Computed values

TaPd₉InGa in I4/mmm, tetragonal was studied in hybrid DFT (HSE06), where its D(E) averaged from about 0.4 eV below to about 0.4 eV above E_F equals 0.223 states/eV per atom.
Ru₂Co₃Cu₅ in P6̄m2, hexagonal was studied in PBEsol+DMFT, where its long-time d-shell moment in the paramagnet (maximum over sites) equals 0.519 μB and its largest unscreened (instantaneous) d-shell local moment equals 1.562 μB.
In₄Ga₂PAs₅ in C2, monoclinic was studied in HSEsol, where its calculated width of the largest electronic gap close to E_F equals 0.606 eV and its calculated occupied-unoccupied gap equals 0.606 eV.
CaPtSi in P2₁3, cubic was studied in DFT (r2SCAN), where its D(E) averaged from about 0.4 eV below to about 0.4 eV above E_F equals 0.246 states/eV per atom, its shear modulus (VRH average) equals 21.48 GPa, its polycrystalline Young's modulus (Hill) equals 59.79 GPa, its C11 equals 106.3 GPa, its C12 equals 84.48 GPa and its C44 equals 33.72 GPa.
Within DFT-PBEsol, Nb₅V in C2/m, monoclinic is found to have an average volume per atom of 16.8 A^3/atom.
the Pt₄Cu(101) surface in I4/m, tetragonal (9.8 Å slab) was studied in DFT (r2SCAN), where its work function φ equals 5.16 eV.
Within DFT (r2SCAN), a neutral Ru-on-Cu antisite in Ru2PtCuAl2 in Cmmm (24-atom cell) is found to have a mean outward displacement of first-shell atoms from the defect site of 0.048 Å and a maximum atomic displacement in the host lattice of 0.086 Å.
Within SCAN+rVV10, a neutral Ir vacancy in NbFeIrAl in F-43m (32-atom cell) is found to have a D(E) averaged from about 0.4 eV below to about 0.4 eV above E_F of 0.401 states/eV per atom, a spin polarization ratio near the Fermi energy of 62.46 %, a net spin magnetic moment per cell of 4.974 μB and a max. atomic spin moment m_s of 1.360 μB.
Within SevenNet-l3i5 (machine-learned potential), Zr5GaSn2 in I4/mcm is found to have an incompressibility of 101 GPa.
Within SOGGA, the (010) surface of HfRh6Al5 in Cmmm (6.3 Å film) (remark: doubtful) is found to have a D(E) averaged from about 0.2 eV below to about 0.2 eV above E_F of 0.712 states/eV per atom.
Within DFT (r2SCAN), a neutral N interstitial in Ti2CrCN2 in I4mm (30-atom cell) (remark: not the ground state) is found to have a D(E) averaged from about 0.4 eV below to about 0.4 eV above E_F of 0.231 states/eV per atom, a spin polarization ratio near the Fermi energy of -22.47 %, a net spin magnetic moment per cell of 12.24 μB and a max. atomic spin moment m_s of 2.345 μB.
Within BEEF-vdW, neutral O at an interstitial site in titanium monosilicide (TiSi) in Cmcm, orthorhombic (24-atom host supercell) is found to have a D(E) averaged from about 0.4 eV below to about 0.4 eV above E_F of 0.497 states/eV per atom.
Within hybrid DFT (HSE06), the trigonal Na₃InCl₆(0001) surface in P3̄1c, trigonal (18.5 Å slab) is found to have a calculated minimum direct band gap of 5.158 eV.
Within DFT-PBEsol, the ordered Cs₀.₂Rb₀.₈Br(001) surface in Immm, orthorhombic (12.2 Å slab) is found to have a calculated minimum direct band gap of 3.789 eV.
the SrAg₂Te₂(100) surface in I4/mmm, tetragonal (4.2 Å slab) was studied in DFT-PBEsol, where its surface energy equals 0.43 J/m2.
Within hybrid DFT (HSE06), a neutral Se-on-Te antisite in Ta₄CuTe₄Se₄ in F4̄3m, cubic (52-atom host supercell) is found to have a D(E) averaged from about 0.4 eV below to about 0.4 eV above E_F of 0.598 states/eV per atom.